First-principles data

Formula; Symmetry; Functional; Remark; Result
Sr2Pd5Ag5; Pmmm; r2SCAN meta-GGA; -; "mean Bader charge on strontium atoms 1.46 e; mean Bader charge on palladium atoms -0.42 e; mean Bader charge on silver atoms -0.16 e"
tetragonal LaSc2Ru; No. 123; r2SCAN meta-GGA; -; "imaginary part of the interband dielectric function at 0.5 eV 50; imaginary part of the interband dielectric function at 0.75 eV 45; imaginary part of the interband dielectric function at 1 eV 32; imaginary part of the interband dielectric function at 1.25 eV 29; imaginary part of the interband dielectric function at 1.5 eV 32; imaginary part of the interband dielectric function at 2 eV 20"
Ni2SbAs; Pbcm; r2SCAN meta-GGA; -; DOS at E_F 0.46 per eV per atom
ErRhSi; Pnma; r2SCAN meta-GGA; -; absorptive part ε_2 of the interband dielectric function averaged from 800 to 2500 nm 28
Zn2MnBr8; C2/m; r²SCAN+U+rVV10; -; "effective electron mass at 7° to the a* axis 2.8 m0; electron effective mass along the b axis 3.6 m0; electron effective mass at 7° from the c axis 5.8 m0"
MoO(PO4); Cc; r²SCAN+U shifted to the HSE06 gap; -; "refractive index in the long-wavelength limit 1.99; ε_∞ 3.95; index of refraction at 589 nm 2.06; Δn(λ → ∞) 0.189; Δn at 589 nm 0.206; direct absorption onset at α = 1 μm⁻¹ 3.31 eV"
monoclinic Cs3Pr2SmTe6; No. 12; HSE06 hybrid DFT; 4f levels left out; calculated energy band gap 1.9 eV
triclinic Ni7Rh2Cu2; No. 2; r2SCAN meta-GGA; -; "nearest-neighbour Ni–Ni distance 2.45 angstrom; NN Ni–Cu separation 2.47 angstrom; NN Ni–Rh separation 2.52 angstrom"
rhombohedral Ra3Y4O9; No. 155; r2SCAN meta-GGA; -; "effective mass of electrons in the (001) plane 0.54 m0; m_e* along c 0.32 m0"
Ag8SiSe6; Pmn21; r2SCAN meta-GGA; -; "electron effective mass along the b axis 0.11 m0; m_e* along c 0.11 m0; electron m* (∥ a) 0.12 m0"
monoclinic AgSb3S5; No. 12; r2SCAN meta-GGA; -; "electron DOS effective mass 0.43 m0; effective density of states for electrons at T = 300 K 7.2e+18 cm^-3; CB1–CB2 separation 0.15 eV; hole effective mass m_h* 0.45 m0; hole density-of-states effective mass 0.61 m0; effective density of states for holes at T = 300 K 1.2e+19 cm^-3"
cubic NbMnIrGa; No. 216; r2SCAN meta-GGA; -; "number of 4d electrons per niobium atom in filled states 4.3; occupied Nb 4d band center relative to the Fermi level -3.32 eV; number of 3d electrons per manganese atom in filled states 5.7; occupied Mn 3d band center relative to the Fermi level -2.72 eV; number of 5d electrons per iridium atom in filled states 7.9; occupied Ir 5d band center relative to the Fermi level -3.90 eV"
monoclinic YCuAg; No. 12; r2SCAN meta-GGA; -; "shear modulus of elasticity 30.3 GPa; Young's modulus (Y) 81.5 GPa; Poisson ratio (ν) 0.34; crystallographic density D_x 7.34 g cm⁻³; bulk modulus (K) 87.0 GPa; elastic anisotropy index Aᵁ 1.2"
ZrFeC; P-62m; r2SCAN meta-GGA; -; "mean Bader charge on zirconium atoms 1.68 e; mean Bader charge on iron atoms 0.01 e; mean Bader charge on carbon atoms -1.69 e"
triclinic C13H10ClNO3S; No. 2; r²SCAN+rVV10 shifted to the HSE06 gap; -; "refractive index in the long-wavelength limit 1.80; ε_∞ 3.23; index of refraction at 589 nm 1.84; Δn(λ → ∞) 0.211; Δn at 589 nm 0.233; Abbe number V_d 23"
monoclinic Y3PdSi3; No. 12; r2SCAN meta-GGA; -; bulk elastic modulus 101 GPa
monoclinic Ti4MoBi; No. 12; r2SCAN meta-GGA; -; "imaginary part of the interband dielectric function at 3 eV 21; imaginary part of the interband dielectric function at 5 eV 9.6"
C4H9Li2MoNO9; C2/m; r²SCAN+U+rVV10; -; "number of 2p electrons per nitrogen atom in filled states 3.7; band center ε_2p − E_VBM of occupied N states -4.85 eV; number of 1s electrons per hydrogen atom in filled states 0.5; band center ε_1s − E_VBM of occupied H states -5.73 eV"
Sr2Ag3Sn; Cm; r2SCAN meta-GGA; metallic, and in good metals electrons carry most of the heat; "ratio of bulk to shear moduli (K/G) 2.32; v_l 3.32 km s⁻¹; v_t 1.74 km s⁻¹; v_m 1.94 km s⁻¹; Debye temperature T_D 194 K; minimum lattice thermal conductivity 0.42 W/m·K"
orthorhombic ordered CoSb0.75As0.25; No. 25; r2SCAN meta-GGA; -; "volume scaling exponent of the magnetic moment 5.85; bulk modulus (K) 124 GPa"
orthorhombic MnCo3Ga2; No. 65; r2SCAN meta-GGA; -; "11 component of the elastic stiffness tensor in Voigt notation 298 GPa; 12 component of the elastic stiffness tensor in Voigt notation 70.3 GPa; 13 component of the elastic stiffness tensor in Voigt notation 131 GPa; 22 component of the elastic stiffness tensor in Voigt notation 321 GPa; 23 component of the elastic stiffness tensor in Voigt notation 142 GPa; 33 component of the elastic stiffness tensor in Voigt notation 218 GPa"
tetragonal SrRuRhP2; No. 119; r2SCAN meta-GGA; -; "EFG V_zz (Sr) -3.18 ×10²¹ V/m²; (V_xx − V_yy)/V_zz at the Sr site 0.00; size of the Sr NMR quadrupolar coupling C_Q 23.5 MHz; position of the highest-frequency peak in the strontium NQR spectrum 3.91 MHz; EFG V_zz (Ru) 1.19 ×10²¹ V/m²; (V_xx − V_yy)/V_zz at the Ru site 0.00"
orthorhombic LaCo2Ga; No. 51; r2SCAN meta-GGA; -; "plasma energy ħω_p 2.76 eV; rms electron group velocity at E_F 2.51 ×10⁵ m/s; ρλ 17.8 ×10⁻¹⁶ Ω m²; minimum plasma energy ħω_p 1.77 eV; max. plasma freq. 3.17 eV; resistivity scaling figure of merit ρλ for the best axis 13.3 ×10⁻¹⁶ Ω m²"
orthorhombic GdThPd2; No. 38; r2SCAN meta-GGA; -; "unscreened Drude plasma frequency ħω_p 4.24 eV; smallest eigenvalue of the unscreened plasma frequency tensor 3.97 eV; energy of the lowest-lying plasmon 12.34 eV; LSPR quality factor −ε′/ε″ (λ = 633 nm) 0.03; solar absorptance of an opaque sample 43 %; visible transmittance T_vis at a film thickness of 10 nm 30 %"
trigonal Tl6O2Se; No. 157; r²SCAN+rVV10; -; "mean Bader charge on thallium atoms 0.53 e; mean Bader charge on oxygen atoms -1.17 e; mean Bader charge on selenium atoms -0.86 e"
orthorhombic Ba2GaSi; No. 38; r2SCAN meta-GGA; -; DOS at E_F 0.49 per eV per atom
pyrochlore Cd2Re2O7; -; r2SCAN meta-GGA; -; magnetic moment 0.0 μ_B/atom
rhombohedral KAcSeS; No. 160; r²SCAN+rVV10; -; "effective mass of electrons in the (001) plane 0.56 m0; m_e* along c 0.63 m0"
Ba3Pt2Sn7; Cmmm; r2SCAN meta-GGA; metallic, and in good metals electrons carry most of the heat; "ratio of bulk to shear moduli (K/G) 1.98; v_l 3.45 km s⁻¹; v_t 1.90 km s⁻¹; v_m 2.11 km s⁻¹; Debye temperature T_D 205 K; minimum lattice thermal conductivity 0.43 W/m·K"
tetragonal SrMg2Bi2; No. 139; r²SCAN+rVV10 shifted to the HSE06 gap; -; "calculated absorption onset relative to the band gap 0.39 eV; direct absorption onset at α = 10 μm⁻¹ 1.72 eV; direct contribution to the absorption coefficient at 589 nm 35 per μm; ideal solar cell efficiency for a 0.5 μm thick absorber with direct absorption only 9.6 %"
CaHg4F12; I4/mmm; r2SCAN meta-GGA; -; "unscreened Drude plasma frequency ħω_p 2.38 eV; smallest eigenvalue of the unscreened plasma frequency tensor 1.81 eV; energy of the lowest-lying plasmon 1.87 eV; energy width of the transparent range above the plasmon 0.40 eV; solar absorptance of an opaque sample 68 %; visible transmittance T_vis at a film thickness of 10 nm 90 %"
monoclinic Ba2PdSn2; No. 12; r2SCAN meta-GGA; -; "optical absorption per unit volume of a small spherical particle in water between 400 and 700 nm 18 μm²/μm³; optical absorption per unit volume of a small spherical particle in water between 700 and 1350 nm 5.5 μm²/μm³"